First-principles data

Task: estimate the r2SCAN+rVV10 result for a surface O atom (bonded to Hf, and to Si of the adsorbate; accepting an H bond from O; level with the adsorbate-free surface's top heavy atom) beside the adsorbed product of the step O-H* + SiMe3Cl → O-SiMe3* + HCl on hydroxylated m-HfO₂(1̄11) with terminal and bridging OH coverages of 2.3 and 2.3 nm⁻² (adsorption density 0.76 nm⁻²) (remark: the product may have lower forms).
Answer: bond length O-Hf 2.00 Å, bond length O-Si (to the adsorbate) 1.63 Å and hydrogen-bond length from H to its acceptor (accepted from O) 1.96 Å

Task: estimate the r2SCAN+rVV10 result for an O atom (in C6H19HfInN3O2; bonded to Hf and In; accepting an H bond from O) of the adsorbed product of the step In-O-H* + Hf(NMe2)4 → In-O-Hf(NMe2)3* + HNMe2 (earlier: InMe3 binds at O-H and loses Me as CH4, then H2O replaces the grafted group's Me with OH, releasing CH4 (twice)) on α-cristobalite SiO2(101) with 4.9 single silanols per nm² (coverage 0.61 per nm²) (remark: the product may have lower forms).
Answer: bond length O-Hf 1.93 Å, bond length O-In 2.13 Å, hydrogen-bond length from H to its acceptor (accepted from O) 1.69 Å and height above the adsorbate-free surface's top heavy atom 1.3 Å